DFT results

Task: estimate the r2SCAN result for the (0 0 1) surface plane of tetragonal Mn$_{2}$Co intermetallic (space group No. 139).
Answer: vacuum work function 3.98 eV